According to DFT-r2SCAN, RhPtZnAl (F-43m) has an interband imaginary permittivity ε″ at 0.5 eV of 28, an interband imaginary permittivity ε″ at 0.75 eV of 25, an interband imaginary permittivity ε″ at 1 eV of 20, an interband imaginary permittivity ε″ at 1.25 eV of 17, an interband imaginary permittivity ε″ at 1.5 eV of 16 and an interband imaginary permittivity ε″ at 2 eV of 15.

At the DFT-r2SCAN level, OsLiCsH<sub>6</sub> (Cm, no. 8) shows a hole effective mass along b of 1.0 m₀.

At the r²SCAN shifted to the HSE06 gap level, Mg<sub>2</sub>SrO<sub>3</sub> (Immm, no. 71) shows a direct absorption onset at α = 1 μm⁻¹ of 5.21 eV, a calculated absorption edge offset above E<sub>g</sub> of 0.23 eV, a direct absorption onset at α = 10 μm⁻¹ of 5.98 eV, an α<sub>direct</sub> at λ = 589 nm of 0.00 per μm and an ideal solar cell efficiency for a 0.5 μm thick absorber with direct absorption only of 0.0 %.

According to DFT-r2SCAN, Y<sub>2</sub>CSe (P6<sub>3</sub>/mmc, no. 194) has an in-plane (ab) electron effective mass of 0.22 m₀ and a conduction-band effective mass along c of 0.72 m₀.

According to DFT-r2SCAN, double perovskite BiNdSr<sub>2</sub>O<sub>6</sub> has a 5d orbital population per Nd atom (occupied states) of 1.3, a Nd 5d-band center vs. VBM (occupied states) of -1.90 eV, a 6s orbital population per Bi atom (occupied states) of 1.0, a Bi 6s-band center vs. VBM (occupied states) of -7.95 eV, a 6p orbital population per Bi atom (occupied states) of 1.1 and a Bi 6p-band center vs. VBM (occupied states) of -3.33 eV.

According to r²SCAN+rVV10, UPdBa<sub>2</sub>S<sub>6</sub> (C2/m, no. 12) has an electron density-of-states effective mass of 10 m₀, a CB effective density of states at 300 K of 7.9e+20 cm^-3, a gap to the next-higher conduction band of 0.08 eV, an effective mass of a hole (m*<sub>h</sub>) of 1.9 m₀, a density-of-states mass m<sub>d</sub>* for holes of 4.2 m₀ and an effective valence band density of states (300 K) of 2.2e+20 cm^-3.

At the r²SCAN+U+rVV10 level, Mn<sub>2</sub>Rb<sub>3</sub>Cl<sub>7</sub> (I4/mmm, no. 139) shows a 4p orbital population per Rb atom (occupied states) of 6.0, a Rb 4p-band center vs. VBM (occupied states) of -9.12 eV, a 3d orbital population per Mn atom (occupied states) of 5.2, a Mn 3d-band center vs. VBM (occupied states) of -2.50 eV, a 3p orbital population per Cl atom (occupied states) of 5.7 and a Cl 3p-band center vs. VBM (occupied states) of -1.85 eV.

According to DFT-r2SCAN, AlGa<sub>2</sub>Pt<sub>4</sub>Sr (R-3m, no. 166) has an interband imaginary permittivity ε″ at 0.5 eV of 37, an interband imaginary permittivity ε″ at 0.75 eV of 58, an interband imaginary permittivity ε″ at 1 eV of 45, an interband imaginary permittivity ε″ at 1.25 eV of 16, an interband imaginary permittivity ε″ at 1.5 eV of 18 and an interband imaginary permittivity ε″ at 2 eV of 17.

According to r²SCAN+rVV10, C6H14AgClN2O4 (P21/m) has a stiffness matrix element C<sub>44</sub> of 6.6 GPa, a stiffness matrix element C<sub>55</sub> of 4.8 GPa, a stiffness matrix element C<sub>66</sub> of 5.1 GPa, a stiffness matrix element C<sub>15</sub> of -3.2 GPa, a stiffness matrix element C<sub>25</sub> of 0.2 GPa and a stiffness matrix element C<sub>35</sub> of -1.5 GPa.

At the DFT-r2SCAN level, Au<sub>2</sub>CuPd (Fm-3m, no. 225) shows an absorption cross section per particle volume (C<sub>abs</sub>/V) for a small sphere immersed in water, 400 to 700 nm of 24 μm²/μm³ and an absorption cross section per particle volume (C<sub>abs</sub>/V) for a small sphere immersed in water, 700 to 1350 nm of 5.0 μm²/μm³.

At the DFT-r2SCAN level, Al<sub>3</sub>Zn<sub>3</sub>Nb<sub>2</sub> (Pmmm, no. 47) shows an elastic shear modulus of 91.9 GPa, a Young's modulus (Y) of 225 GPa, a negative ratio of transverse to axial strain of 0.22, a volumetric mass density of 6.33 g/cm3, a bulk modulus of elasticity of 136 GPa and a universal anisotropy index (5G_V/G<sub>R</sub> + K<sub>V</sub>/K<sub>R</sub> − 6) of 0.04.

According to r²SCAN+U, VTiAc<sub>2</sub>O<sub>6</sub> (P2<sub>1</sub>/c, no. 14) has a magnetic moment per atom of 0.0 Bohr magnetons per atom.

At the DFT-HSE06 level, BiCa<sub>4</sub>AsI<sub>2</sub> (P2/m, no. 10) shows a calculated E<sub>gap</sub> of 1.5 eV.

At the r²SCAN+rVV10 shifted to the HSE06 gap level, NbCs<sub>2</sub>Cl<sub>2</sub>F<sub>4</sub> (C2/m, no. 12) shows a calculated absorption edge offset above E<sub>g</sub> of 0.09 eV, a direct absorption onset at α = 10 μm⁻¹ of 6.00 eV, an α<sub>direct</sub> at λ = 589 nm of 0.00 per μm and an ideal solar cell efficiency for a 0.5 μm thick absorber with direct absorption only of 3.4 %.

At the r²SCAN+U level, MnK<sub>4</sub>F<sub>6</sub> (R-3c, no. 167) shows a formation energy per atom of -3.0 eV/atom.

According to r²SCAN+U shifted to the HSE06 gap, SnFeF<sub>6</sub> (C2/m, no. 12) has a n(0) of 1.44, an electronic dielectric constant of 2.08, a n at 589 nm of 1.45, a static electronic birefringence of 0.006, a Δn at 589 nm of 0.007 and a direct absorption onset at α = 1 μm⁻¹ of 5.28 eV.

At the DFT-r2SCAN level, YSc2S (R3m) shows a CIELAB lightness L* of 77, a colour parameter a* of -1, a b* of 4 and a CIE 1976 a,b chroma of 4.

According to r²SCAN+rVV10, PaPb<sub>2</sub>Cl<sub>8</sub> (C2/m, no. 12) has an absolute value of the spin moment μ<sub>S</sub> at the Pa site (SOC included) of 0.85 Bohr magnetons and a total spin moment M<sub>spin</sub> with spin–orbit coupling (SOC) of 0.93 μB per formula unit.

According to DFT-r2SCAN, SmNi2B2 (C2/c) has an interband imaginary permittivity ε″ at 3 eV of 11 and an interband imaginary permittivity ε″ at 5 eV of 7.1.

According to DFT-HSE06, layered Na<sub>2</sub>FePO<sub>4</sub>F has a calculated direct band gap of 3.68 eV.

According to DFT-r2SCAN, Sn<sub>4</sub>In<sub>2</sub>Sr<sub>3</sub> (C2/m, no. 12) has a cell volume per atom of 32 Å³/atom.

According to DFT-r2SCAN, Pt<sub>2</sub>Y<sub>2</sub>S<sub>7</sub> (Fd-3m, no. 227) has an electron effective mass m* of 0.46 m₀.

According to DFT-r2SCAN, Sr6Fe(CN2)2N3 (P21212) has an E(VB) − E(VB−1) in the spin channel of the valence-band maximum of 0.00 eV.

At the DFT-r2SCAN level, Cu<sub>2</sub>YGdO<sub>4</sub> (P-3m1, no. 164) shows an asymptotic Curie temperature of -27 K.